We ran PBEsol on r2SCAN+rVV10 geometries on the Pt/o-Hf0.5Zr0.5O2/Pt stack in short circuit ((001)-oriented Pca2_1 film, (111)-oriented metal) (8 cation layers, ordered cation arrangement, fcc platinum pseudomorphic to the film, single ferroelectric domain, abrupt junctions, P relative to centrosymmetric cubic fluorite) (remark: the same calculation in HSE06 missed its lab check; the electrode is strained by up to 5.7%; an electrode reconstructed) and found that its hole Schottky barrier height with polarization pointing toward the interface is 1.28 eV.